Computed values

| compound | space group | functional | result |
|---|---|---|---|
| Sc4 Se2 Si1 Te1 | P2/m, monoclinic | r2SCAN meta-GGA | ε″ (interband, 0.5 eV) 10; ε″ (interband, 0.75 eV) 4.4; ε″ (interband, 1 eV) 6.9; ε″ (interband, 1.25 eV) 11; ε″ (interband, 1.5 eV) 10; ε″ (interband, 2 eV) 11 |
| Pt4 Sr2 Zn5 | Fmmm, orthorhombic | r2SCAN meta-GGA | ρλ figure of merit along the worst transport axis 67.3 ×10⁻¹⁶ Ω m² |
| TeSe2 | R-3m | r2SCAN+rVV10 | ab-plane hole mass 0.52 m0; hole effective mass along the c axis 0.73 m0 |
| Ga1 Te3 Y4 | Cmmm, orthorhombic | r2SCAN+rVV10 | modulus of elasticity in shear 36.9 GPa; elastic modulus (E) 92.5 GPa; Poisson's coefficient ν 0.25; ρ_calc 5.90 g cm⁻³; B 62.2 GPa; elastic anisotropy (universal index) 1.2 |